DFT results

Formula, Space group, Method, Bulk modulus K [GPa]
Ti2Fe3N3, I4/mmm, r²SCAN, 144